{"formula": "Hf3Ta3BC5", "sg": "P1", "case": "O substituting for C (site 1 of 5), 1 in 15", "xc": "DFT-PBEsol", "density of states within about 0.4 eV of the Fermi energy [states/eV per atom]": 0.262}